Interstitial Zn in ZrC (space group Fm-3m) was studied in DFT-r2SCAN (remark: not checked against measurements), where its dissolution energy of Zn, referenced to bulk Zn equals 5.52 eV.
Within PBEsol on HSE06 geometries, N on O's site next to N on O's site in HfZrO4 (space group Pc) (polar orthorhombic phase, Hf and Zr in alternate (001) planes, charge +3, spin 1/2, on the O site with 2 Hf and 1 Zr at a mean 2.11 Å and the O site with 2 Hf and 2 Zr at a mean 2.19 Å, about C1 symmetry, nucleus: N with 1 N at 1.17 Å, 1 Hf at 2.21 Å and 1 Zr at 2.26 Å, part of the defect, 1.17 Å from the atom with the most spin) is found to have a ¹⁴N isotropic hyperfine coupling constant of -1.75 MHz, a dipolar hyperfine coupling T of ¹⁴N (A∥ = A_iso + 2T) of 16.5 MHz, a ¹⁴N quadrupole coupling constant e²qQ/h of 4.06 MHz and a Voronoi spin population of the atom of 0.297 electrons.
An In atom (bonded to 6 O at 2.09 to 2.42 Å) in amorphous In-Ga-O with In:Ga = 2:1 (sample 8, generated by quenching, no defect introduced) was studied in r2SCAN with semicore states (remark: such values missed their lab check, which had only other elements; a learned potential made the glass), where its indium-115 quadrupolar coupling C_Q equals -262 MHz.
Within PBEsol ΔSCF on r2SCAN+rVV10 geometries, an Al atom (bonded to 2 C and Cl, and to N of the surface) of intact adsorbed AlMe2Cl on (NH2 + H)/AlN(10-10) (one Al-NH2 bond per top Al, one N-H bond per top N) (adsorbed at a surface density of 1.08 × 10¹⁴ per cm²) (remark: its lab check passed, but had no case like this) is found to have an Al 2p3/2 binding energy shift relative to the substrate peak of -0.01 eV.
a V_S carrying 2 extra F atoms near the amorphous HfO2/single-layer MoS2 interface (defect depth 1.5 Å from interface 1, host monolayer MoS2) was studied in r2SCAN+rVV10 (remark: one site in one model; a metastable level in HSE06; the defect moves or rebonds away from this site; includes a wider rearrangement of the stack; involves a charge at which the stack's own anions bond to each other; the same calculation in HSE06 missed its lab check), where its CTL (+2/+1) referenced to the VBM of single-layer MoS2 equals 0.73 eV.
A Cl atom (in AlCl2; bonded to Al) of reacted AlCl3 (split into AlCl2 (on Ga and O) and Cl (on Ga)) on bare β-Ga2O3(010) (coverage 0.73 per nm²) was studied in r2SCAN ΔSCF on r2SCAN+rVV10 geometries (remark: its lab check passed, but had no case like this; the surface is metastable, as it has a lower form; other products may be lower), where its E_B(Cl 2p3/2) (adsorbate-free surface E_vac = 0, calibrated to one experimental line) equals 204.98 eV.
An O atom (bonded to 1 In and 2 Ga at 1.81 to 2.11 Å) in amorphous In-Ga-Zn-O (In:Ga:Zn = 2:3:1) (sample 6, generated by quenching, no defect introduced) was studied in r2SCAN with semicore states (remark: such values missed their lab check; a learned potential made the glass), where its ¹⁷O NMR quadrupolar coupling parameter C_Q equals 4.30 MHz.
Within harmonic transition-state theory on rev-vdW-DF2, the reaction CH3CH(CH3)OH* → CH3CH(CH3)O* + H* on Mo(110) precovered with 2.3 (Cp) per nm² (1.75 nm² cell) (remark: this method missed its lab check on clean surfaces' barriers; any barrier to entering the layer is left out; may be too fast, as any rise to the separated fragments isn't counted) is found to have a log10(reaction probability per collision from the gas) at 300 °C, site blocking by the layer ignored of 0.0.
(0001)-oriented wurtzite Al0.67Sc0.33N between shorted (111)-oriented niobium electrodes (8 cation layers, cation-ordered alloy with the minority species in zigzag chains, body-centered cubic Nb strained into lattice match with the film, sharp-interface monodomain model) was studied in LDA on r2SCAN+rVV10 geometries (remark: not checked against measurements; the electrode is strained by up to 5.3%), where its out-of-plane electric field in the film (negative when opposite to the polarization) equals -1.3 MV/cm.
The band of the symmetric C-H stretch of CH3 bonded to Si (2 modes per cell) at the reacting site before the step O-H* + O-SiMe2(NMe2)* → (O)2SiMe2* + HNMe2 (earlier: SiMe2(NMe2)2 binds at O-H and loses NMe2 as HNMe2) on amorphous InGaZnO4 with 6.9 OH per nm² (1.2 nm² cell) was studied in rev-vdW-DF2 (remark: not checked against measurements; one small patch, and a learned potential made the glass), where its IR intensity per cell from the dynamic dipole normal to the surface equals 2.1 km/mol.
Within DFT-HSE06, B on As's site in Al2SbAs (space group P-4m2) (an ordered alloy) is found to have a r_min(B–Al), charge state q = 0 of 2.09 Å, an off-center displacement of B (charge state 0) of 0.01 Å, a r_min(B–Al), charge state q = -1 of 2.15 Å, an off-center displacement of B (charge state -1) of 0.05 Å, a r_min(B–Al), charge state q = -2 of 2.10 Å and an off-center displacement of B (charge state -2) of 0.01 Å.
gaseous YEt2(NH2) (name: amidodiethylyttrium) was studied in ωB97M-V//ωB97X-D3(BJ), where its Y 5s character of the excess-electron orbital in the rearranged anion equals 40 %, its Y 4d character of the excess-electron orbital in the rearranged anion equals 18 %, its proportion of the rearranged anion's extra-electron orbital not accounted for by shells occupied in the isolated atoms equals 35 % and its √⟨r²⟩ for the orbital holding the added electron in the rearranged anion equals 2.9 Å.